{"formula": "AgI3", "sg": "Cm", "xc": "r²SCAN+rVV10", "ρ_calc [g/cm³]": 5.65, "cohesive energy (E_coh) [eV atom⁻¹]": 1.99}
{"formula": "InMgPt2", "sg": "Fm-3m", "xc": "PBEsol", "ρ_calc [g/cm³]": 13.36, "N(EF) [per eV per atom]": 0.39}
{"formula": "AgLuTe2", "sg": "R-3m", "experiment": "AgLuTe2 (trigonal, CuScS2 type, P3m1): density 8.06 g/cm³ (X-ray)", "xc": "r²SCAN+rVV10", "ρ_calc [g/cm³]": 8.02, "energy above the convex hull of competing phases [meV atom⁻¹]": 61, "cohesive energy (E_coh) [eV atom⁻¹]": 4.13}
{"formula": "Sr2UN3Br", "sg": "P21/c", "xc": "r²SCAN", "ρ_calc [g/cm³]": 6.37, "energy above the convex hull of competing phases [meV atom⁻¹]": 75, "cohesive energy (E_coh) [eV atom⁻¹]": 5.13}
{"formula": "CuF4NbO", "sg": "C2", "xc": "r²SCAN", "ρ_calc [g/cm³]": 4.25, "energy above the convex hull of competing phases [meV atom⁻¹]": 85, "cohesive energy (E_coh) [eV atom⁻¹]": 5.02}
{"formula": "MoO6W", "sg": "Pc", "xc": "r²SCAN+rVV10", "ρ_calc [g/cm³]": 6.17, "energy above the convex hull of competing phases [meV atom⁻¹]": 3, "cohesive energy (E_coh) [eV atom⁻¹]": 6.15}
{"formula": "BiPaO4", "sg": "Pnna", "xc": "r²SCAN", "ρ_calc [g/cm³]": 8.31, "energy above the convex hull of competing phases [meV atom⁻¹]": 57, "cohesive energy (E_coh) [eV atom⁻¹]": 6.12}
{"formula": "HoIn3", "sg": "Pm-3m", "xc": "r²SCAN", "ρ_calc [g/cm³]": 8.73, "energy above the convex hull of competing phases [meV atom⁻¹]": -81, "N(EF) [per eV per atom]": 0.47}
{"formula": "AgTe2", "sg": "P-3m1", "xc": "r²SCAN+rVV10", "ρ_calc [g/cm³]": 7.66, "energy above the convex hull of competing phases [meV atom⁻¹]": 57, "cohesive energy (E_coh) [eV atom⁻¹]": 2.71, "N(EF) [per eV per atom]": 0.47}
{"formula": "SrSiH", "sg": "R-3m", "xc": "r²SCAN", "ρ_calc [g/cm³]": 3.25, "energy above the convex hull of competing phases [meV atom⁻¹]": 32, "cohesive energy (E_coh) [eV atom⁻¹]": 3.44, "N(EF) [per eV per atom]": 0.17}
{"formula": "HgNa2Sn", "sg": "P6_3/mmc", "xc": "r²SCAN", "ρ_calc [g/cm³]": 5.58, "energy above the convex hull of competing phases [meV atom⁻¹]": -27, "cohesive energy (E_coh) [eV atom⁻¹]": 1.76, "N(EF) [per eV per atom]": 0.08}
{"formula": "CuHo2Sb4", "sg": "P4_2/nmc", "xc": "r²SCAN+rVV10", "ρ_calc [g/cm³]": 8.48, "energy above the convex hull of competing phases [meV atom⁻¹]": 2, "N(EF) [per eV per atom]": 0.32}
{"formula": "Na2SO4", "sg": "P-3m1", "experiment": "Na2SO4 (Fddd): density 2.69 g/cm³ (288 to 298 K), cohesive energy 2877.2 kJ/mol (enthalpy of atomisation at 298 K)", "xc": "r²SCAN+rVV10", "ρ_calc [g/cm³]": 2.81, "energy above the convex hull of competing phases [meV atom⁻¹]": 29, "cohesive energy (E_coh) [eV atom⁻¹]": 4.37}
{"formula": "Ge2HI", "sg": "P3m1", "xc": "r²SCAN+rVV10", "ρ_calc [g/cm³]": 4.54, "energy above the convex hull of competing phases [meV atom⁻¹]": 107, "cohesive energy (E_coh) [eV atom⁻¹]": 2.99}
{"formula": "double perovskite AgCs2F6In", "xc": "r²SCAN", "ρ_calc [g/cm³]": 5.39, "energy above the convex hull of competing phases [meV atom⁻¹]": -24, "cohesive energy (E_coh) [eV atom⁻¹]": 3.83}
{"formula": "BBaO4Sm", "sg": "P-6m2", "xc": "PBEsol", "ρ_calc [g/cm³]": 5.90}
{"formula": "3R-GaSe", "experiment": "GaSe (hexagonal, P63/mmc): density 5.03 g/cm³", "xc": "vdW-DF-cx", "ρ_calc [g/cm³]": 5.04, "energy above the convex hull of competing phases [meV atom⁻¹]": -66}
{"formula": "Al2Ge3Ru3", "sg": "P-1", "xc": "r²SCAN", "ρ_calc [g/cm³]": 8.02, "cohesive energy (E_coh) [eV atom⁻¹]": 5.18, "N(EF) [per eV per atom]": 0.009}
{"formula": "AlBe2SiTh2", "sg": "Imm2", "xc": "r²SCAN", "ρ_calc [g/cm³]": 7.41, "energy above the convex hull of competing phases [meV atom⁻¹]": 50, "cohesive energy (E_coh) [eV atom⁻¹]": 5.07, "N(EF) [per eV per atom]": 0.55}
{"formula": "Janus SSeSn", "xc": "r²SCAN+rVV10", "ρ_calc [g/cm³]": 5.15, "energy above the convex hull of competing phases [meV atom⁻¹]": 14, "cohesive energy (E_coh) [eV atom⁻¹]": 3.55}
{"formula": "As2BeO6", "sg": "P-31m", "xc": "r²SCAN", "ρ_calc [g/cm³]": 5.35, "energy above the convex hull of competing phases [meV atom⁻¹]": 182, "cohesive energy (E_coh) [eV atom⁻¹]": 4.40}
{"formula": "Bi2CsSc3Te2", "sg": "R-3m", "xc": "r²SCAN+rVV10", "ρ_calc [g/cm³]": 6.31, "energy above the convex hull of competing phases [meV atom⁻¹]": 8, "cohesive energy (E_coh) [eV atom⁻¹]": 4.10, "N(EF) [per eV per atom]": 0.13}
{"formula": "BeO3Sr2", "sg": "Cmce", "xc": "r²SCAN", "ρ_calc [g/cm³]": 4.85, "energy above the convex hull of competing phases [meV atom⁻¹]": 15, "cohesive energy (E_coh) [eV atom⁻¹]": 5.62}
{"formula": "La2(N2)(CN2)", "sg": "R-3m", "xc": "r²SCAN+rVV10", "ρ_calc [g/cm³]": 4.96, "energy above the convex hull of competing phases [meV atom⁻¹]": 139, "cohesive energy (E_coh) [eV atom⁻¹]": 6.03}